Computed values

chalcopyrite copper aluminium ditelluride, substitutional Pt impurity at the Al site (Pt<sub>Al</sub>), 1 out of 10 by DFT-PBEsol (remark: doubtful) -> total magnetic moment per cell 0.138 μB, max. atomic spin moment m<sub>s</sub> 0.034 μB
orthorhombic Ni<sub>4</sub>Pd<sub>2</sub>PtFe (#47), substitutional Ga impurity at the Ni site (Ga<sub>Ni</sub>) (next to 4 Ni, 4 Pd and 4 Pt), 1 out of 16 by DFT-r2SCAN (remark: doubtful) -> total magnetic moment per cell 28.25 μB
orthorhombic barium triselenide (#63), substitutional As impurity at the Se site (As<sub>Se</sub>) (5-fold site), 1 out of 24 by DFT-PBEsol (remark: doubtful: the moment doesn't fit the electron count, so bands are partly filled on this k-mesh) -> total magnetic moment per cell 0.832 μB, max. atomic spin moment m<sub>s</sub> 0.193 μB
cubic Cs<sub>2</sub>SiH<sub>6</sub> (#225), neutral Cs vacancy (V<sub>Cs</sub>), cell size N<sub>atoms</sub> = 36 by vdW-DF -> total magnetic moment per cell 0.945 μB, max. atomic spin moment m<sub>s</sub> 0.042 μB
rhombohedral potassium metaniobate (#160), substitutional Mg impurity at the Nb site (Mg<sub>Nb</sub>), dopant: Mg, 14.3% by OFR2 (remark: doubtful: the moment doesn't fit the electron count, so bands are partly filled on this k-mesh) -> total magnetic moment per cell 1.763 μB, max. atomic spin moment m<sub>s</sub> 0.098 μB
VPt2SSe5, neutral Pt vacancy (next to 6 Se) in a sheet, 27-atom cell by DFT-r2SCAN -> total magnetic moment per cell 3 μB, max. atomic spin moment m<sub>s</sub> 1.469 μB
LiZnPO4 (I-4), Sn substituting for P, 1 in 5 by RS-DDH -> total magnetic moment per cell 1 μB, max. atomic spin moment m<sub>s</sub> 0.218 μB
BaFeS2O8 (P-3), neutral O vacancy (4-fold site), 36-atom cell by r2SCAN+rVV10 -> total magnetic moment per cell 12 μB, max. atomic spin moment m<sub>s</sub> 3.547 μB
In3GaAs4 (Cm), Pb substituting for Ga (site 1 of 2), 1 in 6 by HISS (remark: doubtful) -> total magnetic moment per cell 0.500 μB, max. atomic spin moment m<sub>s</sub> 0.067 μB
trigonal AlGa<sub>2</sub>PAs<sub>2</sub> (#156), neutral Ga vacancy (V<sub>Ga</sub>) (site 1 of 4), cell size N<sub>atoms</sub> = 48 by DFT-PBEsol (remark: doubtful) -> total magnetic moment per cell 0.979 μB
cubic cesium silicofluoride (#225), substitutional Sb impurity at the Si site (Sb<sub>Si</sub>), 1 out of 4 by DFT-PBEsol -> total magnetic moment per cell 1 μB, max. atomic spin moment m<sub>s</sub> 0.156 μB
YGaF6 (Fm-3m), neutral F vacancy, 32-atom cell by mTASK -> total magnetic moment per cell 1 μB, max. atomic spin moment m<sub>s</sub> 0.377 μB
Pd2P2O7 (C2/c), Ga substituting for Pd (site 2 of 2), 1 in 8 by DFT-PBEsol -> total magnetic moment per cell 0.946 μB, max. atomic spin moment m<sub>s</sub> 0.351 μB
trigonal Al<sub>3</sub>NP<sub>2</sub> (#156), neutral P vacancy (V<sub>P</sub>) (site 1 of 4), cell size N<sub>atoms</sub> = 48 by TM (remark: doubtful) -> total magnetic moment per cell 0.500 μB, max. atomic spin moment m<sub>s</sub> 0.021 μB
tetragonal CuBS<sub>2</sub> (#122), substitutional Sn impurity at the B site (Sn<sub>B</sub>), 1 out of 8 by MS1 -> total magnetic moment per cell 1 μB, max. atomic spin moment m<sub>s</sub> 0.224 μB
orthorhombic GaIn<sub>2</sub>P<sub>3</sub> (#25), neutral In-on-P antisite (In<sub>P</sub>) (site 1 of 4), cell size N<sub>atoms</sub> = 24 by DFT-r2SCAN (remark: doubtful: the moment doesn't fit the electron count, so bands are partly filled on this k-mesh) -> total magnetic moment per cell 0.778 μB, max. atomic spin moment m<sub>s</sub> 0.136 μB